DFT results

r²SCAN gives Ga2Pd2MgY (space group P-3m1) a wavelength at the reflectance minimum of 430 nm and a reflectance R(λ_dip) of 35 %.